Computed values

reaction Cu(dmap)* + H* → Cu* + Hdmap* on Cu(111), Hdmap: 1-dimethylamino-2-propanol, dmap: 1-dimethylamino-2-propoxide by rev-vdW-DF2 (remark: the saddle is only one stage's, and another may be higher; DFT didn't follow the whole path) -> d(Cu–N) at the transition state for the bond being cleaved 2.08 Å, dTS(O-H), forming bond 1.58 Å, imaginary frequency of the transition state (magnitude, rigid slab) 827 cm⁻¹, total net Bader charge of the adsorbed species in the TS geometry -0.05 e, zero-point energy contribution to the forward activation barrier -0.10 eV
dissociation of adsorbed Cu(CH3N(CH3)CH2CH(CH2)O) into adsorbed Cu and adsorbed CH3N(CH3)CH2CH(CH2)O on Al-terminated θ-CuAl2(001) by rev-vdW-DF2 -> d(Cu–N) at the transition state for the bond being cleaved 2.87 Å, imaginary frequency of the transition state (magnitude, rigid slab) 21 cm⁻¹, total net Bader charge of the adsorbed species in the TS geometry -2.78 e, zero-point energy contribution to the forward activation barrier -0.02 eV